Formula & Symmetry & System & Theory & Remark & Result \\
\hline
LaInS$_2$ & No. 166 & - & TASK & - & hole mass (harmonic mean over directions) 0.382 m_e \\
Gd$_2$AsO$_2$ & No. 139 & - & DFT-HSE06 & - & density of states within about 0.2 eV of the Fermi level 0.142 states/eV per atom; spin polarisation near the Fermi level -3.84 %; shear modulus (Hill average) 28.07 GPa; Young's modulus (Hill average) 75.17 GPa; elastic constant C11 135.8 GPa; elastic constant C12 80.73 GPa \\
MgCd$_3$SeTe$_3$ & No. 6 & - & DFT-PBEsol & - & volume 32.3 Å³ per atom \\
TiCoPtGa & No. 119 & external pressure of 4 GPa & DFT-r2SCAN & - & volume 13.3 Å³ per atom \\
K$_2$TlCl$_3$ & No. 71 & +1% equibiaxial strain in (100) & DFT-r2SCAN & - & lowest optical phonon at the zone centre (negative if imaginary) 45.35 cm⁻¹ \\
AlIn3N2PAs & Cm & - & PET-OMat-S (machine-learned potential) & - & volume 20.1 Å³ per atom \\
VTi$_2$SiC$_4$ & No. 156 & - & PET-OMat-S (machine-learned potential) & - & lowest optical phonon at the zone centre (negative if imaginary) 108.2 cm⁻¹ \\
MgZnO$_2$ & No. 129 & -1% equibiaxial strain in (001) & PBEsol on HSE06 bands+SOC & - & electron mobility at 300 K (mean over directions) 257.4 cm²/(V s); electron mobility at 300 K (in the strained plane, on average) 269.0 cm²/(V s); electron mobility at 300 K (normal to the strained plane) 234.3 cm²/(V s) \\
Ti$_3$Mo$_2$Si$_2$C$_7$ & No. 160 & -0.75% equibiaxial strain in (0001) & HSE12 & - & energy relative to the unstrained cell 1.701 meV/atom; mean in-plane stress, positive in tension -3.087 GPa \\
InAlBP$_3$ & No. 8 & - & PET-MAD-S 1.6 (machine-learned potential) & without LO-TO splitting & highest zone-center phonon 667 cm⁻¹ \\
Ti6Ga2C & P4/mmm & - & DFT-HSE06 & - & bulk modulus 147 GPa \\
IrPdCuAl & F-43m & -0.5% uniaxial strain along [110] & DFT-HSE06 & without LO-TO splitting & highest zone-center phonon 296 cm⁻¹ \\
SrH$_2$PbO$_2$BrCl & No. 8 & - & HSE03 & - & shear modulus (Hill average) 10.94 GPa; Young's modulus (Hill average) 28.53 GPa; highest zone-centre vibration of the computed cell 3818 cm⁻¹; energy of mixing from SrH2PbO2Br2 and SrH2PbO2Cl2 in the Cm structure 3.803 meV/atom; Poisson's ratio (Hill average) 0.303; longitudinal speed of sound in a polycrystal 2.846 km/s \\
YRu2P2 & I4/mmm & - & SevenNet-0 (machine-learned potential) & - & lowest optical phonon at the zone centre (negative if imaginary) 32.91 cm⁻¹ \\
IO2F & Cc & +2% biaxial strain in the (010) plane & rVV10 & without LO-TO splitting & highest zone-center phonon 819 cm⁻¹ \\
lithium niobite (LiNbO$_2$) & - & - & GW (G0W0 from HSE06) & - & computed smallest direct gap 2.711 eV \\